First-principles data

Compound  Symmetry  Theory  Result
AgTaSe3  #63  r²SCAN  average Bader volume of Ag 21.8 Å3; average Bader volume of Ta 13.2 Å3; average Bader volume of Se 24.0 Å3
C-type GaP3O9  -  r²SCAN  average Bader volume of Ga 6.6 Å3; average Bader volume of P 2.8 Å3; average Bader volume of O 15.3 Å3